| formula | space group | functional | remark | formation enthalpy [eV atom⁻¹] |
|---|---|---|---|---|
| Ga₅AlAs₂Sb₄ | Pm | MACE-MPA-0+D3(BJ) (machine-learned potential) | - | -0.16 |
| palladium germanide (Pd₂Ge₃) | Pnma | SevenNet-0 (machine-learned potential) | doubtful: it relaxed to a cell whose proportions differ from the given one's by over 8% | -0.33 |
| GaAl₄BP₆ | Cm | DFT-PBEsol | - | -0.41 |
| Zr₂V₂Cu₃AgGa₈ | Fmm2 | MACE-MPA-0 (machine-learned potential) | - | -0.20 |
| FeNiMn₁₂Pd₂ intermetallic | Amm2 | MACE-MPA-0 (machine-learned potential) | - | 0.04 |
| HfV₂Ag₂ intermetallic | Cmcm | MACE-MPA-0 (machine-learned potential) | - | 0.07 |
| RuAl5 | I4/mcm | TM | doubtful: it includes the strain energy of another functional's geometry | -0.26 |
| neodymium palladium germanide (NdPdGe₂) | Cmcm | PET-OMat-S (machine-learned potential) | - | -0.79 |
| magnesium iron tantalum oxide (Mg₂FeTaO₆) | R3 | r2SCAN+rVV10 | not the ground state; doubtful: it includes the strain energy of another functional's geometry | -2.75 |
| CoPtNi₂Al₂ intermetallic | P4mm | SOGGA | doubtful: it includes the strain energy of another functional's geometry | -0.44 |
| Li9BiSb2 | Immm | LAK | doubtful: it includes the strain energy of another functional's geometry | -0.55 |
| CdHg₆SeTeS₅ | Cm | PET-OMat-S+D3(BJ) (machine-learned potential) | - | -0.23 |
| Mo3Al2C | P4132 | DFT-HSE06 | doubtful: it includes the strain energy of another functional's geometry | -0.19 |
| Mo₃VS₂Se₆ | Pm | r2SCAN+D3(BJ) | - | -0.82 |
| RhCu₄Zn₅ intermetallic | P4/mmm | MACE-MPA-0 (machine-learned potential) | - | -0.17 |
| TaNb4N5 | Cm | MACE-MPA-0 (machine-learned potential) | - | -1.09 |
| IrPTe | P21/c | TPSS | doubtful: it includes the strain energy of another functional's geometry | -0.44 |
| In2Ga3PSb4 | R3m | PET-OMat-S (machine-learned potential) | - | -0.10 |
| barium strontium niobium oxide (Ba₂Sr₃Nb₄O₁₅) | P3m1 | DFT-PBEsol | - | -3.06 |
| hafnium titanium telluride (HfTi₂Te₆) | P3̄1m | PET-OMat-S (machine-learned potential) | doubtful: it includes the strain energy of another functional's geometry | -0.73 |
| LaBrI2 | Cmcm | DFT (LDA) | doubtful: it includes the strain energy of another functional's geometry | -2.05 |
| TaSSe | R3m | r2SCAN+rVV10 | doubtful: it includes the strain energy of another functional's geometry | -1.09 |
| Hf2ZrTi7Zn10 | I4mm | DFT-PBEsol | - | -0.22 |
| Ga2S5 | C2/m | HSE06+D3(BJ) | doubtful: it includes the strain energy of another functional's geometry | -0.50 |